Calculated properties

compound, system, theory, remark, min. C-C bond distance [angstrom], max. C-C bond distance [angstrom], C–O bond length to the adsorbate [angstrom]
clean diamond(100) in the symmetric-dimer (2×1) structure, "surface C atom (bonded to 3 C, and to O of the adsorbate; 0.1 Å above the adsorbate-free surface's top heavy atom) beside reacted acetylacetone (enol) (split into C5H7O2 (on C) and H (on C)), adsorbed at a surface density of 0.99 × 10¹⁴ per cm²", r²SCAN+rVV10, other products may be lower, 1.54, 1.62, 1.41